When TaMo<sub>3</sub>W<sub>4</sub>B<sub>4</sub> (tantalum molybdenum tungsten boride) [Amm2] is calculated with DFT-r2SCAN (remark: doubtful: the cell and its end members may not have kept one structure), the formation energy referenced to the P4/mbm phases of TaWB and MoWB is -3.896 meV atom⁻¹.